First-principles data

| crystal | space group | case | theory | remark | result |
|---|---|---|---|---|---|
| S substituting for Si at the (112)[1-10] symmetric tilt grain boundary in C11b WSi2 | - | substituting on the most open Si site, one solute atom per 0.82 nm² | DFT (r2SCAN) | not checked against measurements | bulk-to-segregation-site energy difference for the solute, substitutional in bulk WSi<sub>2</sub> as reference (negative = exothermic segregation) -0.51 eV |
| bixbyite In2O3 | Ia-3 | vacancy of O, charge +1, spin 1/2, about C1 symmetry, nucleus: In with 5 O at 2.11 to 2.16 Å, 4.06 Å from the atom with the most spin | r2SCAN on HSE06 geometries | probably depends on the cell's size | quadrupolar coupling constant C<sub>Q</sub> of ¹¹⁵In 213 MHz; atomic spin population (Voronoi partitioning) 0.080 electrons |
| fluorinated α-Al2O3(0001), with 15.3 F per nm² | - | ligand transfer F* + AlCl(CH3)2 → Cl* + AlF(CH3)2, which hands Cl to a top Al atom (originally bonded to 3 O and 3 F; already with 1 Cl in place of as many F), 1.37 nm² cell | transition-state theory on ωB97M-V//r2SCAN+rVV10 | r2SCAN+rVV10 missed its lab check on barriers; a lower path may exist; a surface atom is also pulled from its site; the products lie above the transition state | log10 of the pseudo-first-order rate constant in s⁻¹ per free site, from the gas at 1 Torr and 150 °C -11.9; log10 of the pseudo-first-order rate constant in s⁻¹ per free site, from the gas at 1 Torr and 250 °C -9.7; log10 of the pseudo-first-order rate constant in s⁻¹ per free site, from the gas at 1 Torr and 350 °C -8.1; log10(k/s⁻¹) from the adsorbed state at 150 °C -4.3; log10(k/s⁻¹) from the adsorbed state at 250 °C -1.2; log10(k/s⁻¹) from the adsorbed state at 350 °C 0.8 |
| amorphous In-Ga-Zn oxide (In:Ga:Zn = 3:1:1) | - | In atom (neighbours O at 2.10, 2.12, 2.13, 2.20 and 2.23 Å; nearest metal Zn at 2.87 Å; 2.47 Å from the defect) at interstitial H (charge +1; as a hydroxyl; nearest metals In at 2.5 Å, Zn at 2.6 Å, In at 2.8 Å, In at 2.8 Å and Zn at 2.8 Å) | DFT (r2SCAN) | such values missed their lab check, which had only other elements; a learned potential made the glass; includes a lasting rearrangement of the glass | C_Q(¹¹⁵In) 314 MHz; asymmetry parameter η of the electric field gradient tensor 0.34 |
| the reaction CHCHCHCHCHCHCHCH* → CHCHCHCHCHCHCCH* + H* on Cu(111) | - | - | RPBE//rev-vdW-DF2 | - | E<sub>a</sub> from the adsorbed reactant 1.56 eV |
| second intermediate along the reaction coordinate for Hf–O cleavage by HF<sub>2</sub>⁻ in water (HfO<sub>2</sub> modeled as a Hf(OH)<sub>3</sub>-OHf(OH)<sub>3</sub> cluster) | - | 2 further explicit waters, etchant at 1 mol/L, a path on which the metal first binds the new group; at this point: with the bond whole and a new group other than water on the metal | ωB97M-V/SMD//B3LYP-D4 | - | Wiberg index of the scissile Hf–O bond to the leaving group 0.50; IAO charge on the central Hf atom 1.86 e; intrinsic atomic orbital (IAO) charge of the departing oxygen -0.82 e; new-bond Hf–F Wiberg index 0.67 |
| gas-phase reaction [LuCl3]2 → 2 LuCl3 | - | - | ωB97M-V//PBE0-D3(BJ) | not checked against measurements | reaction enthalpy for dissociation at 298 K 219.5 kJ mol⁻¹; Gibbs free energy change of the reaction at 298 K and 1 bar 168 kJ mol⁻¹; Gibbs free energy change of the reaction at 500 K and 1 bar 130 kJ mol⁻¹; Gibbs free energy change of the reaction at 700 K and 1 bar 93 kJ mol⁻¹ |
| the aqueous cleavage of the Si-O bond of Si(OH)3-OSi(OH)3 (a cluster model of SiO2) by F⁻ | - | 3 further explicit waters, etchant at 1 mol/L, associative path | ωB97M-V/SMD//B3LYP-D4 | this method missed its lab check | electronic complexation energy (reactant complex minus separated reactants) -86.6 kJ mol⁻¹; ΔE‡_el (separated reactants → TS1, Si-F bond formation) -66.1 kJ mol⁻¹; electronic energy ΔE of the addition intermediate referenced to the free reactants -80.8 kJ mol⁻¹; ΔE<sub>elec</sub> of the Si–O bond-breaking transition state TS2 vs. separated reactants -39.5 kJ mol⁻¹; electronic energy change from the isolated reactants to the product complex -64.3 kJ mol⁻¹ |
| gas-phase reaction e + GeH<sub>2</sub>(OH) → OH⁺ + GeH<sub>2</sub> + 2e | - | - | r2SCAN-D4//ωB97X-D3(BJ) | not checked against measurements | 0 K thermochemical limit for the reaction 16.29 eV |
| the gas-phase reaction GaEt3(C2H4) → GaEt3 + C2H4 | - | - | CCSD(T)//PBE0-D3(BJ) | a ligand is only loosely held | bond strength as the dissociation enthalpy at T = 298 K 25.8 kJ mol⁻¹ |
| HfSiO<sub>4</sub> glass | - | reaction Hf-O + H2O → Hf-OH + H-O of one molecule with one Hf-O bond, at one 2.1 Å bond picked for a low transition state, with the attacked Hf bonded to 5 O, and the leaving O to 3 Hf at angles of 97° and 108° to the bond, with the molecule beside it, before it reacts | r2SCAN+rVV10 | a learned potential made the glass | net Bader charge of the hafnium atom under attack 2.66 e; AIM charge on the departing oxygen atom -1.28 e; q<sub>Bader</sub>(O of the molecule) -1.32 e; AIM charge on the hydrogen atom being transferred 0.68 e |
| gaseous (SiMeCl2)2 | - | name: 1,1,2,2-tetrachloro-1,2-dimethyldisilane | binary-encounter-Bethe (BEB) theory on Hartree-Fock orbitals with an ωB97M-V threshold | not checked against measurements | total ionization cross section at an incident electron energy of 70 eV 22.8 Å²; total ionization cross section at an incident electron energy of 100 eV 22.0 Å²; total ionization cross section at an incident electron energy of 200 eV 17.0 Å²; total ionization cross section at an incident electron energy of 500 eV 9.75 Å²; total ionization cross section at an incident electron energy of 1000 eV 5.85 Å² |
| amorphous In-Ga-Zn-O (In:Ga:Zn = 2:1:2) | - | O atom (bonded to 2 In and 2 Zn; 3.37 Å from the defect) at interstitial H (charge -1; as H on metal; nearest metals Zn at 1.6 Å, Ga at 1.8 Å, In at 3.0 Å, Zn at 3.5 Å and In at 3.5 Å) | LAK on r2SCAN geometries | such values missed their lab check; a learned potential made the glass; usually not the lowest form at this charge; includes a lasting rearrangement of the glass | ¹⁷O NMR quadrupolar coupling parameter C_Q 1.93 MHz |
| gaseous H3PO3 | - | name: phosphonic acid | B2GP-PLYP-D3(BJ)//ωB97X-D3(BJ) | - | vertical ionisation energy (VIE) 11.60 eV |
| chlorine-functionalized SiO<sub>2</sub>(101) in the α-cristobalite phase with 4.9 Cl per nm² | - | reaction Cl* + BuSH → SBu* + HCl (BuSH = butanethiol), 1.63 nm² cell | ωB97M-V//r2SCAN+rVV10 | r2SCAN+rVV10 missed its lab check on barriers | activation barrier from the adsorbed state 1.52 eV; E<sub>TS</sub> relative to the separated reactants 1.04 eV |
| rutile TiO2 with 2 Ga for Ti and 2 Sb for Ti in 8 formula units | - | lowest arrangement found, stress-free, space group Cmmm, the ideal rutile cell's axes a ≤ b, single domain at 0 K and fixed strain | DFT (PBEsol) | the same calculation in r2SCAN+rVV10 missed its lab check; undoped rutile TiO2 comes out much too soft | average static permittivity ⟨ε<sub>s</sub>⟩ 57.8; static k-value in the a direction 27.4; static dielectric tensor component ε<sub>bb</sub> 27.4; static k value in the c direction 119 |
| amorphous In-Ga-Zn-O (In:Ga:Zn = 3:1:2) | - | O atom (bonded to 3 In and 1 Zn at 2.00 to 2.19 Å), defect-free, quenched sample 3 | HSE06 on r2SCAN geometries | such values missed their lab check; a learned potential made the glass | ¹⁷O NMR quadrupolar coupling parameter C_Q -1.65 MHz |
| VSi<sub>2</sub> | P6<sub>2</sub>22 | point defect Si<sub>i</sub> | r2SCAN + transition-state theory with r2SCAN vibrations | this method missed its lab check on diffusion in compounds | log10 of the defect diffusion coefficient along the c axis in cm²/s at 300 °C -8.9 |
| CsCl-type NiAl Σ3 (112)[1-10] symmetric tilt boundary with interstitial C | - | 4.98 solute atoms per nm² | PBEsol + Landauer transport | the same calculation in r2SCAN missed its lab check on pure metals' clean boundaries | ΔRA relative to the clean boundary 0.502 fΩ m²; RA 0.782 fΩ m²; mean probability of electron backscattering at the interface 45.1 %; area-normalized Landauer conductance 0.5764 ×10¹⁵ S/m² |
| clean Mo(110) | - | surface Mo atom (bonded to 10 Mo, and to F and B of the adsorbate; 0.1 Å above the adsorbate-free surface's top heavy atom; one of 3 alike) beside intact adsorbed BF3, coverage 0.89 per nm² | r2SCAN ΔSCF on r2SCAN+rVV10 geometries | its lab check passed, but had no case like this | Mo 3d5/2 BE (vs. E<sub>F</sub>, one-point calibration to experiment) 227.88 eV; Mo 3d5/2 binding energy shift relative to the substrate peak -0.02 eV; ΔBE_initial(Mo 3d5/2) vs. substrate peak 0.13 eV; relaxation contribution to the Mo 3d5/2 chemical shift with respect to the substrate peak -0.15 eV |
| elementary step Al(CH<sub>3</sub>)* → Al* + CH<sub>3</sub>* on the (110) surface of tungsten | - | - | harmonic transition-state theory on r2SCAN+rVV10//rev-vdW-DF2 | the same calculation in rev-vdW-DF2 missed its lab check on barriers; no saddle, as the path falls straight to the products | log10 of the forward rate coefficient in s⁻¹ at 200 °C 4.3; log10 of the forward rate coefficient in s⁻¹ at 300 °C 5.5; log10 of the forward rate coefficient in s⁻¹ at 400 °C 6.3; log10 k<sub>b</sub> (s⁻¹ per site, unit coverages) at 300 °C 5.4 |
| aqueous Si–H oxidation of Si(OH)F<sub>2</sub>-H with HO<sub>2</sub>⁻ as the oxidizing agent | - | 3 further explicit waters, etchant at 1 mol/L, multistep oxidation | ωB97M-V/SMD//B3LYP-D4 | this method missed its lab check; probably too high, as this functional overestimates saddles with a long O-O bond | maximum Gibbs energy rise from the reactants or any on- or off-path minimum to a later transition state at 25 °C 83.0 kJ mol⁻¹; lg(k/s⁻¹) per bond from Eyring theory at 25 °C and c(etchant) = 1 mol/L -1.7; per-bond log_10(k<sub>TST</sub>/L mol⁻¹ s⁻¹) at 25 °C in the dilute limit 7.3 |
| an isolated pair of neutral Ge and Hg atoms | - | lowest electronic state found, spin-unrestricted | scalar-relativistic r2SCAN | - | number of spin-up minus spin-down electrons with the atoms 1.5 Å apart 2; number of spin-up minus spin-down electrons with the atoms 1.6 Å apart 2; number of spin-up minus spin-down electrons with the atoms 1.8 Å apart 2; number of spin-up minus spin-down electrons with the atoms 2 Å apart 2; number of spin-up minus spin-down electrons with the atoms 2.2 Å apart 2; number of spin-up minus spin-down electrons with the atoms 2.4 Å apart 2 |
| H⁻ production by DEA to gas-phase ZnH(NH<sub>2</sub>) with Zn(NH<sub>2</sub>) as the neutral fragment | - | - | B2GP-PLYP-D3(BJ)//ωB97X-D3(BJ) | not checked against measurements | 0 K thermochemical limit for the reaction 2.88 eV |
| amorphous In-Ga-Zn-O (In:Ga:Zn = 1:3:2) | - | O atom (bonded to 3 Ga; to 2 Ga and 1 Zn without the defect; 1.64 Å from the defect) at an O vacancy (charge +2; the missing O was bonded to 3 Ga; nearest metals Ga at 1.7 Å, Ga at 1.9 Å, Zn at 3.1 Å, Zn at 3.3 Å and Ga at 3.4 Å) | HSE06 on r2SCAN geometries | such values missed their lab check; a learned potential made the glass; includes a lasting rearrangement of the glass | ¹⁷O NMR quadrupolar coupling parameter C_Q 6.37 MHz |
| the reaction Hf(N(CH3)2)2* → Hf(N(CH3)2)* + N(CH3)2* on Hf/N-terminated HfN(100) | - | - | harmonic transition-state theory on optB88-vdW//rev-vdW-DF2 | the same calculation in rev-vdW-DF2 missed its lab check on barriers; the program warned about an electronic state | log10 of the forward rate coefficient in s⁻¹ at 200 °C -2.7; log10 of the forward rate coefficient in s⁻¹ at 300 °C 0.0; log10 of the forward rate coefficient in s⁻¹ at 400 °C 1.9; log10 k<sub>b</sub> (s⁻¹ per site, unit coverages) at 300 °C 9.0 |
| amorphous In-Ga-Zn oxide (In:Ga:Zn = 2:1:3) | - | O atom (bonded to 1 In and 2 Zn; 3.30 Å from the defect) at an O vacancy holding one H (charge +1; as H on metal; the missing O was bonded to 1 In, 2 Ga and 1 Zn; nearest metals Ga at 1.8 Å, Zn at 2.0 Å, Ga at 2.3 Å, In at 2.6 Å and In at 3.3 Å) | HSE06 on r2SCAN geometries | such values missed their lab check; a learned potential made the glass | ¹⁷O NMR quadrupolar coupling parameter C_Q 5.67 MHz |
| wurtzite AlN | P6<sub>3</sub>mc | point defect C<sub>Al</sub>, charge +1, no free-carrier scattering, 1e20 defects/cm³, averaged over directions | r2SCAN + T-matrix and Boltzmann transport | this method missed its lab check on dopants that give free carriers; the defect's scattering is probably a little low | phonon thermal conductivity at 200 K 440 W/(m K); phonon thermal conductivity at 400 K 172 W/(m K); phonon thermal conductivity at 600 K 110 W/(m K) |
| gaseous Nb(NtBu)F3 | - | name: (tert-butylimido)trifluoroniobium | PBE0-D3(BJ)//ωB97X-D3(BJ) | not checked against measurements | vertical ionisation energy (VIE) 9.85 eV; IE_ad 9.21 eV; adiabatic electron affinity (EA_a) 0.78 eV; VDE of the anion 1.91 eV |
| gas-phase ion-pair formation e⁻ + SnH3Me → SnH3⁺ + CH3⁻ + e⁻ | - | - | PBE0-D3(BJ)//ωB97X-D3(BJ) | not checked against measurements | 0 K thermochemical limit for the reaction 10.54 eV |
| MoO<sub>3</sub> model cluster MoO<sub>2</sub>(OH)-OMoO<sub>2</sub>OH at the first transition state of its molybdenum–oxygen bond cleavage by NH<sub>3</sub> in aqueous medium | - | 3 further explicit waters, etchant at 1 mol/L, a path on which the metal first binds the new group; at this point: Mo-N forms and H transfer | ωB97M-V/SMD//B3LYP-D4 | - | Wiberg index of the scissile Mo–O bond to the leaving group 0.86; IAO charge on the central Mo atom 1.94 e; intrinsic atomic orbital (IAO) charge of the departing oxygen -0.81 e; Mo-N Wiberg bond order (forming bond) 0.06 |
| O on an interstitial site at the (101) twin boundary in C54-structured TiSi<sub>2</sub> | - | most stable interstitial site, one solute atom per 0.80 nm², with a the shortest axis and c the longest | DFT (r2SCAN) | not checked against measurements | energy of the segregated solute minus that of the solute at an interstitial site in bulk TiSi<sub>2</sub> -0.46 eV |